Simulation summary

We ran SevenNet-l3i5 (machine-learned potential) on Fe7InCN (F-43m) and found that its highest Gamma-point phonon wavenumber of the calculated cell is 660.6 cm-1 and its alloy formation enthalpy from the Fm-3m parent compounds Fe7InN2 and Fe7InC2 is -19.56 meV atom⁻¹.

When a neutral In vacancy (site 2 of 3) in In3Al5PAs7 (Pm) (32-atom cell) is calculated with hybrid DFT (HSE06) (remark: doubtful), the net spin magnetization integrated over the cell is 0.500 μB and the highest spin magnetic moment among all atomic sites is 0.311 μB.

We ran BEEF-vdW on the (010) surface of NiPS (Pca21) (11.0 Å film) and found that its density of states within about 0.2 eV of the Fermi energy is 0.544 states/eV per atom.

When Sr3Zn2Sn4 (C2/m) is calculated with hybrid DFT (HSE06) (remark: doubtful: it includes the strain energy of another functional's geometry), the E_f is -0.54 eV per atom.

We ran N12 on Ag substituting for Mn (next to 4 Al and 4 Mn) in Mn2CoAl (F-43m) (25% Ag) (remark: doubtful: the moment doesn't fit the electron count, so bands are partly filled on this k-mesh) and found that its computed highest occupied to lowest unoccupied eigenvalue gap is 0.000 eV.

We ran DFT (r2SCAN) on the (101) surface of SrScAs (P4/nmm) (11.6 Å thick) and found that its average nearest-neighbor distance ⟨dNN⟩ is 2.879 Å, its height difference between the highest and lowest nuclei in the film is 11.00 Å and its minimum nearest-neighbour distance is 2.627 Å.

We ran hybrid DFT (HSE06) on the (110) surface of InCu3O2 (Cmce) (9.2 Å thick) and found that its computed E_gap is 1.09 eV.

When a neutral Mg-on-Zn antisite defect in Mg6ZnGa (C2/m) (relative to the pure elements, supercell of 32 atoms) is calculated with hybrid DFT (HSE06) (remark: doubtful: it includes the strain energy of another functional's geometry), the formation energy E_f is 0.12 eV.

When a neutral H interstitial defect in Sr3CuSn3 (P-1) (relative to the pure elements, supercell of 28 atoms) is calculated with optB88-vdW (remark: doubtful: it includes the strain energy of another functional's geometry), the formation energy E_f is -0.13 eV.

When the (001) surface of RbAgS3 (C2/c) (7.0 Å film) is calculated with DFT (PBEsol), the ionization potential (IP) is 4.64 eV.

We ran r2SCAN+rVV10 on a neutral W-on-Mo antisite defect (site 1 of 2) in W2Mo2Se3Te5 (P3m1) (relative to the pure elements, supercell of 36 atoms) and found that its formation energy E_f is 0.54 eV.

When Cl replacing S (next to 4 Cd) in ordered Cd0.5Hg0.5S (P3m1) (site fraction 1/16) is calculated with hybrid DFT (HSE06), the computed maximum bandgap in the neighbourhood of the Fermi energy is 0.807 eV and the computed highest occupied to lowest unoccupied eigenvalue gap is 0.000 eV.

We ran r2SCAN+D3(BJ) on ScSbSe2Te (Cm) and found that its harmonic mean of the directional hole effective masses is 0.295 m_0.

We ran TASK on the (100) surface of BaAg2SiSe2Te2 (C2) (14.7 Å thick) (remark: doubtful: the cells may differ in a second way, such as a distortion that only some of them made, so their differences needn't come from the stated change) and found that its ionization potential (IP) is 5.22 eV.

When PtNi4Cu4 (I4/mmm) is calculated with DFT (r2SCAN), the c44 is 116.1 GPa, the Poisson's ratio (Hill) is 0.337, the longitudinal acoustic velocity (polycrystalline average) is 5.231 km s⁻¹, the transverse wave speed cT in a polycrystalline solid is 2.593 km s⁻¹ and the ΘD (elastic) is 384.8 K.

We ran hybrid DFT (HSE06) on a neutral Al-on-Zr antisite defect in Zr2PtPdAl2 (P-6m2) (36 atoms per supercell) and found that its density of states within about 0.4 eV of the Fermi energy is 0.456 states/eV per atom.

When a neutral Sn vacancy (site 1 of 2) in a sheet of MgSn3O4 (32-atom cell, from the pure elements) is calculated with SCAN+rVV10 (remark: doubtful: it includes the strain energy of another functional's geometry), the formation energy E_f is 2.99 eV.

We ran PET-OMat-S (machine-learned potential) on Ti9Al4Ga2 (Cm) and found that its K0 is 113 GPa.

When the (11-20) surface of SrMnF6 (R-3m) (3.6 Å thick) is calculated with HISS, the computed E_gap is 6.47 eV.

When Ga replacing Fe in beta-lithium iron(II) phosphate (site fraction 1/4) is calculated with PBEsol+DMFT, the maximum PM-phase persistent d-shell moment is 3.893 μB and the largest equal-time local magnetic moment of any d shell is 3.909 μB.

We ran DFT (PBEsol) on Al2B6N5P3 (P3m1) and found that its K0 is 210 GPa.

When the (010) surface of Hf2TiMoN2 (Amm2) (7.5 Å thick) is calculated with DFT (PBEsol), the density of states within about 0.2 eV of the Fermi energy is 0.725 states/eV per atom.

When a neutral Mo vacancy in VMoC (P3m1) (27-atom cell, from the pure elements) is calculated with rMS-RPBEl (remark: doubtful: it includes the strain energy of another functional's geometry), the formation energy E_f is 3.60 eV.

We ran DFT (LDA) on the (110) surface of Ag4CuAl3 (P2/m) (12.3 Å film) (remark: doubtful: it includes the strain energy of another functional's geometry) and found that its E_surf is 1.19 J m-2.